| Compound | System | Method | Remark | Result |
|---|---|---|---|---|
| complexation reaction [Pb(H2O)6]²⁺ + Br⁻ → [PbBr(H2O)4]⁺ + 2 H2O in water | - | PBE0-D3(BJ)/SMD//B3LYP-D4 with 12 explicit outer waters | the same calculation in ωB97M-V/SMD missed its lab check; the method's mean absolute error on like measurements is 3.3 log units | log10 of the binding constant at 25 °C 1.1 |
| Pca2_1 HfO2:(Y,Ge) with 12.5% Y and 6.25% Ge on the cation sublattice and 3.12% charge-compensating V_O on the O sublattice | stress-free, Hf26Y4Ge2O62 SQS supercell, one configuration | r2SCAN | not checked against measurements | mean optical permittivity 4.52 |
| α-cristobalite SiO2(101) with 4.9 single silanols per nm² | band of the C-H stretch of CH3 bonded to N (one mode per cell) at the reacting site after the step Hf-O-H* + SiH(NMe2)3 → Hf-O-SiH(NMe2)2* + HNMe2 (earlier: HfCl4 binds at O-H and loses Cl as HCl, then H2O replaces the grafted group's Cl with OH, releasing HCl (three times)), 1.6 nm² cell | PBEsol | the product may have lower forms | mean length of the stretching bonds 1.107 Å |
| ZnTe (F-43m) with Cu on 3.12% of the Zn sites (5.6×10²⁰ cm⁻³) | periodic array of neutral dopants, at the undoped r2SCAN+rVV10 lattice, no spin-orbit coupling | TASK on r²SCAN geometries | not checked against measurements | magnetic moment per dopant 0.40 μB; magnetic moment on Cu 0.09 μB; magnetic moment on Cu's neighbors 0.11 μB |